First-principles data

shorted metal/AlN/metal structure ((0001)-oriented wurtzite film, Hf(0001) electrodes), 8 cation planes thick, hcp Hf strained to fit the film, single domain, planes counted from the interface that the polarization points away from / r²SCAN+rVV10 (remark: not checked against measurements; an interface reacted) / mean net Bader charge on the cations of cation layer 1: 0.22 e / mean net Bader charge on the cations of cation layer 2: 2.40 e / mean net Bader charge on the cations of cation layer 3: 2.40 e / mean net Bader charge on the cations of cation layer 4: 2.40 e / mean net Bader charge on the cations of cation layer 5: 2.40 e / mean net Bader charge on the cations of cation layer 6: 2.40 e